Simulation summary

- Li2HgSn2F12 (0001) (P312): r²SCAN+rVV10 (remark: may be polar) surface energy 2.1 J/m²
- La3AsSe3 (41-50) (R3c): r²SCAN+rVV10 surface energy 0.9 J/m²
- Sc3RuBr4 (101) (Pnma): r2SCAN surface energy 0.1 J/m²
- TiMo2P (310) (I-42m): r2SCAN surface energy 2.2 J/m²
- Zr4CuAl7 (10-2) (P2/m): r2SCAN surface energy 1.9 J/m²
- K3SbO4 (101) (P-1): r²SCAN+rVV10 surface energy 0.5 J/m²
- Na3Er2IrS6 (001) (C2/m): r2SCAN surface energy 0.7 J/m²
- Sc4Pt7As6 (Im-3m), (111) surface: r2SCAN surface energy 0.5 J/m²